{"formula": "orthorhombic Nb4NiPt3 intermetallic", "sg": "Fmm2", "xc": "r²SCAN", "density [g/cm³]": 13.37, "mean distance to the nearest neighbour [Å]": 2.757, "lattice constant a [Å]": 5.523, "lattice constant b [Å]": 9.163, "lattice constant c [Å]": 9.969, "mean distance from Pt to its 12 nearest neighbours [Å]": 2.814}